{"formula": "TaSi2", "sg": "P6222", "case": "W on Ta's site", "xc": "RPBE on r2SCAN geometries", "remark": "not checked against measurements", "defect formation energy of dissolved W, chemical potentials fixed by bulk W and bulk Ta [eV]": 0.67}